Calculated properties

| Crystal | Symmetry | System | Method | Result |
|---|---|---|---|---|
| trigonal Ta$_{2}$Sr$_{4}$O$_{9}$ | P$\bar{3}$c1 | compare: structure | RPBE against the same structure relaxed again | E − E$_{ref}$ (RPBE, ref: lower-energy structure in the trial report) 14 meV/atom |
| Rh7B3 | P63mc | interstitial C | DFT-r2SCAN | binding energy of an extra carbon atom to the host lattice -1.45 eV; effective volume of one added carbon atom 10.5 Å3; change in total magnetization of the cell upon insertion of one C atom 0.00 μB |
| rhombohedral CaTiB$_{2}$O$_{6}$ | R$\bar{3}$ | ion: Li, by: interstitial, directions: 1 | HSE06 (on a learned potential's structures, which DFT didn't relax again where its forces were small, with any size correction from that potential's own relaxations, and in HSE06's lattice) | E$_{m}$ (Li_i, lowest-barrier path, HSE06) 0.72 eV |
| Zr3Ge2 | P4/mbm | (100) surface | r²SCAN+rVV10 | surface energy 2.2 J m-2 |
| Al2GeTe | R-3m | - | DFT-HSE06 | calculated VBM–CBM gap 0.6 eV |
| tetragonal MoZrO$_{4}$(213) surface | I4$_{1}$/amd | - | DFT-r2SCAN | surface energy 1.2 J m-2 |
| wolframite-type magnesium molybdate(010) surface | - | on: cation | r²SCAN+U | adsorption energy of NH$_{3}$ at a cation site -0.90 eV |
| Ca3Pd6Sb5 | Pmmn | neutral Ca vacancy | DFT-r2SCAN | change in net spin moment caused by a single vacancy 0.00 μB |
| triclinic InSc$_{7}$La$_{8}$O$_{24}$(20$\bar{3}$) surface | P$\bar{1}$ | - | DFT-r2SCAN | surface energy 1.2 J m-2 |
| Sr2H2Te | P-3m1 | - | DFT-HSE06 | calculated VBM–CBM gap 2.4 eV |
| magnesium aluminum oxide spinel(100) surface | Fd$\bar{3}$m | - | HSE06, as a correction to r²SCAN+rVV10 | HSE06-calculated ionization energy (IE) 7.37 eV; hybrid-functional (HSE06) electron affinity at the most stable facet 0.14 eV |
| cubic CsAlO$_{2}$ (cesium aluminate) | Fd$\bar{3}$m | - | HSE06+D3 | enthalpy of formation -2.7 eV atom⁻¹ |
| delta-rubidium lead triiodide | - | - | r²SCAN+rVV10 | calculated VBM–CBM gap 2.8 eV |
| cubic Rh$_{2}$HfSc | Fm$\bar{3}$m | - | DFT-r2SCAN | net magnetization 0.0 Bohr magnetons per atom |
| orthorhombic ZnCd$_{2}$S$_{3}$ | Imm2 | gap: HSE06, wavelength: 589, thickness: 500 | an independent-particle absorption spectrum (r²SCAN, shifted to HSE06's gap) | calculated absorption onset offset E$_{onset}$ − E$_{g}$ 0.06 eV; index of refraction n for 589 nm light 2.45; birefringence at 589 nm 0.014 |
| orthorhombic RhMo$_{2}$B$_{2}$ | Pnnm | - | DFT-r2SCAN | calculated VBM–CBM gap 0.0 eV |